Calculated properties

* monoclinic Ag3Al3Ti2 (space group #6): LAK (remark: doubtful: it includes the strain energy of another functional's geometry) enthalpy of mixing ΔH_mix from the P63/mmc end members TiAg3 and TiAl3 -13.73 meV atom⁻¹